At the r2SCAN-D4//ωB97X-D3(BJ) level, the gas-phase EI fragmentation SiH₂ClBr + e⁻ → [SiH₂Cl]⁺ + Br + 2e⁻ (remark: not checked against measurements) shows a 0 K thermochemical threshold energy of 11.94 eV.